B3LYP-D4/C-PCM with no outer waters gives [Hf(OH)(H2O)7]³⁺ dissolved in water (dodecahedral ligand environment, total spin 0) a bond length from Hf to hydroxide of 1.980 Å, a shortest bond length from Hf to water of 2.235 Å and a longest bond length from Hf to water of 2.349 Å.